AlB2-type VB2 [P6/mmm], +0.75% uniaxial strain along [11-20] by GGA-PBEsol -> lowest Γ-point phonon frequency excluding acoustic modes (imaginary reported as negative) 478.4 cm-1, total EPC strength λ 0.310, electronic mean free path at T = 300 K 9.816 nm
trigonal SrGaSnH [P3m1, no. 156] by GGA-PBEsol -> calculated smallest direct gap 0.594 eV